Computed values

According to r2SCAN, W₄MoCr in P4/mmm, no. 123 has a mean ε2 over 800–2500 nm (interband only, no Drude term) of 31. According to r²SCAN+rVV10, Sr2RhN in P4/mmm has a stiffness coefficient c11 of 101 GPa, a stiffness coefficient c12 of 22.8 GPa, a stiffness coefficient c13 of 19.9 GPa, a stiffness coefficient c33 of 291 GPa, a stiffness coefficient c44 of 9.0 GPa and a stiffness coefficient c66 of 29.5 GPa. According to r2SCAN, ErAgSn in P-62m has a N_5d(E_F) of Er in states/(eV·Er atom) of 0.26, a N_4d(E_F) of Ag in states/(eV·Ag atom) of 0.017, a N_5s(E_F) of Sn in states/(eV·Sn atom) of 0.003 and a N_5p(E_F) of Sn in states/(eV·Sn atom) of 0.091. According to r2SCAN, SrPdF₄ in I4/mcm, no. 140 has an electron band mass of 2.20 m_0.